Calculated properties

The reaction Ru(cymene)(chd) → C16H21Ru* + H* (by C-H scission, and then H2O leaves to the gas, taking the surface's OH with it; Ru(cymene)(chd) = (1,3-cyclohexadiene)(p-cymene)ruthenium) on wurtzite CoO(0001) with 5.7 bridging OH per nm² (a model of native cobalt oxide) (1.40 nm² surface unit cell) was studied in r2SCAN+rVV10, where its Bader atomic charge of the Co atom taking part in the reaction, at the transition state equals 1.23 e, its Bader atomic charge of the O atom taking part in the reaction, at the transition state equals -1.22 e, its Bader atomic charge of the C atom taking part in the reaction, at the transition state equals -0.45 e and its Bader atomic charge of the H atom taking part in the reaction, at the transition state equals 0.44 e.
The reaction [C4H9S]* + Hf(NMe2)4 → NMe2* + [C4H9S]Hf(NMe2)3 (Hf(NMe2)4 = tetrakis(dimethylamido)hafnium) at a full inhibitor layer of butanethiol (bound by BuSH → C4H9S* + H*; 3.6 per nm²), less one molecule per cell, on bare CoSi2(111) slab with a Si-Co-Si top trilayer (1.10 nm² surface unit cell) was studied in r2SCAN+rVV10, where its Bader atomic charge of the Co atom taking part in the reaction, at the transition state equals -0.93 e, its Bader atomic charge of the S atom taking part in the reaction, at the transition state equals -0.64 e, its Bader atomic charge of the Hf atom taking part in the reaction, at the transition state equals 2.33 e and its Bader atomic charge of the N atom taking part in the reaction, at the transition state equals -1.45 e.